formula  symmetry  system  method  result
K₄H₂ClBr  No. 10  at 2 GPa  r2SCAN meta-GGA  minimum optical phonon frequency ω_min at the Γ point (imaginary modes negative) 54.81 1/cm; average high-frequency dielectric constant 2.545; orientationally averaged refractive index in the long-wavelength limit 1.595
CaCdCu₄O₆  No. 25  (100) biaxial strain, ε∥ = +3%, ε⊥ = 0  PET-OMAD-S (machine-learned potential)  minimum optical phonon frequency ω_min at the Γ point (imaginary modes negative) 65.55 1/cm
Nb₂PtAl₃  No. 65  -  PET-OMat-S (machine-learned potential)  minimum optical phonon frequency ω_min at the Γ point (imaginary modes negative) 81.44 1/cm
TaCoRh  No. 12  (001) biaxial strain, ε∥ = -1.5%, ε⊥ = 0  PET-OMat-S (machine-learned potential)  minimum optical phonon frequency ω_min at the Γ point (imaginary modes negative) 107.8 1/cm